Simulation summary

Y2Ru2Al (space group I4/mmm) was studied in r²SCAN, where its total magnetic moment per atom equals 0.0 μB per atom.
Within r²SCAN, Ta2S (space group P4/nmm) is found to have a total magnetic moment per atom of 0.0 μB per atom.
TlTeF5 (space group Pnma) was studied in r²SCAN, where its total magnetic moment per atom equals 0.0 μB per atom.
Within r²SCAN, Hf2Nb3C4 (space group C2/m) is found to have a total magnetic moment per atom of 0.0 μB per atom.